First-principles data

We ran LAK on ScTiN2 [P4mm] (remark: doubtful: it includes the strain energy of another functional's geometry) and found that its formation energy per atom is -1.94 eV atom⁻¹.

We ran GGA-PBEsol on InGaPAs [P3m1, #156] and found that its formation energy per atom is -0.24 eV atom⁻¹.

When NbSSe [P-3m1, #164] is calculated with PBE+D3(BJ), the formation energy per atom is -1.00 eV atom⁻¹.

When MnPtAlSn [F-43m, #216] is calculated with GGA-PBEsol (remark: doubtful: it includes the strain energy of another functional's geometry), the formation energy per atom is 0.00 eV atom⁻¹.

We ran PBE+D3(BJ) on Zn4SSe2Te [Amm2, #38] (remark: doubtful: it includes the strain energy of another functional's geometry) and found that its formation energy per atom is -0.60 eV atom⁻¹.

We ran revPBE+D3 on ordered In0.75Ga0.25Sb [P-43m, #215] and found that its formation energy per atom is -0.15 eV atom⁻¹.

When CoSi2 [P6/mmm, #191] is calculated with GGA-PBE, the formation energy per atom is 0.31 eV atom⁻¹. As measured, CoSi2 (Fm-3m) has a formation enthalpy of -24.6 kcal/mol, or -0.356 eV/atom (298 K).

We ran AM05 on InGaAlSb3 [P3m1, #156] and found that its formation energy per atom is -0.09 eV atom⁻¹.

We ran DFT-LDA on ZrSe2 [I4_1/amd, #141] (remark: doubtful: it includes the strain energy of another functional's geometry) and found that its formation energy per atom is -1.19 eV atom⁻¹.

When Cr2OSCl2 [Pmm2, #25] is calculated with r2SCAN+rVV10, the formation energy per atom is -1.47 eV atom⁻¹.

When HgZnGaP2 [P2/m, #10] is calculated with PET-OMAD-S (machine-learned potential), the formation energy per atom is 0.09 eV atom⁻¹.

When CsLuTi2O6 [Amm2] is calculated with GGA-PBEsol (remark: doubtful: it includes the strain energy of another functional's geometry), the formation energy per atom is -2.91 eV atom⁻¹.

We ran RPBE on Nb2WCN2 [P3m1, #156] (remark: doubtful: it includes the strain energy of another functional's geometry) and found that its formation energy per atom is -0.64 eV atom⁻¹.

When Ag2FBr [P4/mmm] is calculated with DFT-LDA, the formation energy per atom is -0.71 eV atom⁻¹.

We ran GGA-PBEsol on Hf2N2O [P2/c, #13] and found that its formation energy per atom is -2.30 eV atom⁻¹.

We ran MS2 on Ta4BC [P4/nbm, #125] (remark: doubtful: it includes the strain energy of another functional's geometry) and found that its formation energy per atom is -0.33 eV atom⁻¹.

We ran GGA-PBE on In2GaAlO6 [P-6m2, #187] and found that its formation energy per atom is -1.96 eV atom⁻¹.

We ran GGA-PBE on Hf6AlSiC4 [P-6m2] (remark: doubtful: it includes the strain energy of another functional's geometry) and found that its formation energy per atom is -0.95 eV atom⁻¹.

When IrCoAl2 [P4/mmm] is calculated with vdW-DF (remark: doubtful: it includes the strain energy of another functional's geometry), the formation energy per atom is -0.74 eV atom⁻¹.

When Ag2Pb [P6/mmm] is calculated with r²SCAN, the formation energy per atom is 0.14 eV atom⁻¹.

We ran SevenNet-l3i5 (machine-learned potential) on Cd3CS [Pmmm, #47] and found that its formation energy per atom is 0.44 eV atom⁻¹.

When ScYAl2O6 [R3] is calculated with GGA-PBEsol, the formation energy per atom is -3.36 eV atom⁻¹.

When In2CuSn3 [P63/mmc] is calculated with r²SCAN, the formation energy per atom is 0.08 eV atom⁻¹.

When K2CaH2Br2 [P4/mmm, #123] is calculated with MACE-MPA-0+D3(BJ) (machine-learned potential), the formation energy per atom is -1.31 eV atom⁻¹.

When a sheet of Mo2SeTe3 is calculated with PET-MAD-S 1.6 (machine-learned potential), the formation energy per atom is -0.40 eV atom⁻¹.

We ran SevenNet-l3i5 (machine-learned potential) on ordered Hf0.25Zr0.75O2 [P1, #1] and found that its formation energy per atom is -3.40 eV atom⁻¹.

We ran GGA-PBEsol on La2Ni8ZnGa [P-6m2, #187] and found that its formation energy per atom is -0.37 eV atom⁻¹.

We ran GGA-PBEsol on Hf3NbO8 [Cmmm] and found that its formation energy per atom is -3.31 eV atom⁻¹.

When Rb4CuAsBr3 [P-6m2] is calculated with GGA-PBE, the formation energy per atom is -1.16 eV atom⁻¹.

We ran PET-OMat-S (machine-learned potential) on MoReS2Se2 [P3m1] (remark: doubtful: it includes the strain energy of another functional's geometry) and found that its formation energy per atom is -0.48 eV atom⁻¹.

When Sc3In3GaN7 [R3m, #160] is calculated with SCAN (remark: doubtful: it includes the strain energy of another functional's geometry), the formation energy per atom is -0.90 eV atom⁻¹.

We ran SCAN on NaAuH2O2 [Pm, #6] (remark: doubtful: it includes the strain energy of another functional's geometry) and found that its formation energy per atom is -0.74 eV atom⁻¹.